Calculated properties

c-boron nitride, substitutional In impurity at the B site, with 1 × 10²⁰ cm⁻³ of charge-neutral defects by r²SCAN + T-matrix and Boltzmann transport (remark: this method missed its lab check) -> lattice contribution to the thermal conductivity at 200 K 369 W/(m·K), lattice contribution to the thermal conductivity at 400 K 278 W/(m·K), lattice contribution to the thermal conductivity at 600 K 243 W/(m·K)
germanium-I, Zn substitutional, q = -2, defect density 1×10²⁰ cm⁻³, without phonon-carrier scattering by PBEsol (partly with r²SCAN force constants) + T-matrix and Boltzmann transport (remark: the same calculation in r2SCAN missed its lab check on dopants that give free carriers; the host's gap nearly or wholly closes in this functional; sensitive to a small gap between the defect's levels) -> lattice contribution to the thermal conductivity at 200 K 55.9 W/(m·K), lattice contribution to the thermal conductivity at 400 K 28.9 W/(m·K), lattice contribution to the thermal conductivity at 600 K 19.1 W/(m·K)